[GGA-PBEsol] Mg2BaO3 (P-3m1, No. 164): Voigt–Reuss–Hill shear modulus = 56.24 GPa, VRH-averaged elastic modulus E = 144.5 GPa, elastic modulus C11 = 171.1 GPa, elastic modulus C12 = 87.68 GPa, elastic modulus C13 = 60.25 GPa
[r²SCAN] PtTiSi (F-43m, No. 216), -0.5% biaxial strain in the (001) plane: E_strain = 0.653 meV atom⁻¹, avg. in-plane stress (+ = tension) = -1.147 GPa